Calculated properties

At the r²SCAN+rVV10 level, the reaction aniline → C6H6N* + H* (by C-H scission, with the H going to the surface's O) on Mo(110), with half a layer of O in threefold hollows (2×1) (1.12 nm² cell) shows a Bader charge of the reacting Mo atom at the transition state of 0.37 e, a Bader charge of the reacting O atom at the transition state of -1.17 e, a Bader charge of the reacting C atom at the transition state of -0.38 e and a Bader charge of the reacting H atom at the transition state of 0.50 e.